Computed values

monoclinic Sc$_{5}$SbSe$_{5}$(100) surface (C2/m) (17.3 Å thick) was studied in MACE-MPA-0 (machine-learned potential), where its surface energy equals 1.05 J/m2.
TiPt2Al4 (R-3m) was studied in PET-OMat-S (machine-learned potential) (remark: without LO-TO splitting), where its highest-frequency Γ mode without LO–TO splitting equals 366 cm-1.
cubic BaInBi$_{4}$ (F$\bar{4}$3m) was studied in PBEsol, where its reflectivity at 589 nm equals 68.23 %, its index of refraction n for 589 nm light equals 2.289, its extinction coefficient k at 589 nm equals 4.243, its index of refraction n for 193 nm light equals 0.599 and its extinction coefficient k at 193 nm equals 1.885.
monoclinic TlNi$_{3}$O$_{6}$(010) surface (C2/m) (16.9 Å thick) was studied in r²SCAN+rVV10, where its E$_{vac}$ − E$_{VBM}$ equals 5.78 eV.
hexagonal ScUCo$_{3}$Ge (P6$_{3}$mc) was studied in r2SCAN, where its DOS near E$_{F}$ (about ±0.4 eV) equals 0.951 states/eV per atom and its mixing enthalpy with respect to P63/mmc U$_{2}$Co$_{3}$Ge and P63/mmc Sc$_{2}$Co$_{3}$Ge equals 75.02 meV per atom.
A (10$\bar{1}$0) thin film of HfAgZn (thickness: approx. 13 Å, indexing: ordered cell, substitution: Au for outermost Ag) was studied in optB88-vdW, where its workfunction equals 4.48 eV.
As replacing S (site 3 of 5) in a sheet of ordered Hf$_{0.5}$Zr$_{0.5}$S$_{1.25}$Te$_{0.75}$ (1/15 substitution) was studied in r²SCAN+rVV10, where its workfunction equals 5.57 eV.
Ga substituting for Si (site 2 of 2) in ScSi2NbO8 (I-4) (1 in 4) was studied in HSE06, where its calculated largest energy gap near the Fermi level equals 3.717 eV, its calculated electronic gap between occupied and empty levels equals 0.303 eV, its M$_{tot}$ per cell equals 1 Bohr magnetons and its maximum spin magnetic moment on a single atom equals 0.253 Bohr magnetons.